First-principles data

1. monoclinic Y$_{3}$Zn$_{2}$Si$_{4}$ (C2/m), neutral interstitial Y, 27-atom host supercell: DFT-HSE06 mean density of states in a window of roughly ±0.4 eV centred on E$_{F}$ 0.283 states/eV per atom